DFT results

compound, space group, case, functional, remark, result
Sb2 Ta1 Zr5, #15, "neutral antimony antisite on the tantalum site, 32-atom supercell, elemental reference states", HSE06, doubtful: it includes the strain energy of another functional's geometry, E_f -2.2 eV
K2Na2SSe, P4mm, "neutral K interstitial, 24-atom cell, from the pure elements", HSE06, doubtful: it includes the strain energy of another functional's geometry, E_f 2.4 eV
Ba4 O9 Ta2, #176, "bismuth substituting for barium (site 3 of 3), 1 of 8 replaced", DD-RSH-CAM, doubtful, calculated widest band gap in the vicinity of the Fermi level 2.584 eV
Cd3 Hg1 Se1 Te3, #1, "arsenic substituting for tellurium (site 1 of 3), 1 of 12 replaced", r2SCAN, -, "lattice constant a 4.532 Å; lattice constant b 7.880 Å; c 7.878 Å; doped-site bond distance d_avg, averaged over the 4 nearest neighbours 2.583 Å; volume change per atom -1.611 %"
Al1 Pd3, #127, "neutral palladium vacancy (13-fold site), Pd-rich limit, 32-atom supercell", MS0, doubtful: it includes the strain energy of another functional's geometry, E_f 1.7 eV
Ti4C2SbP, P-6m2, "(11-20) surface, 4.8 Å film", PBEsol, -, work function φ 4.1 eV
purple plague (AuAl2), #225, -, MVS, doubtful, density of states within about 0.4 eV of the Fermi energy 0.318 states/eV per atom
Ag2 Au3, #83, "neutral silver vacancy, supercell size: 30 atoms", HSE06, -, density of states within about 0.4 eV of the Fermi energy 0.225 states/eV per atom
Au4 Sn1 Sr1, #216, "neutral tin vacancy, 24-atom supercell, elemental reference states", r2SCAN, doubtful, E_f 0.2 eV
Sc2HfO5, Cmcm, -, r2SCAN, -, formation enthalpy -3.9 eV/atom
Ag1 Al1, #123, -, r2SCAN, -, density of states within about 0.2 eV of the Fermi energy 0.323 states/eV per atom
Au4 In1 Sb2 Sn1, #139, -, MACE-MPA-0 (machine-learned potential), -, cell volume per atom 24 Å^3/atom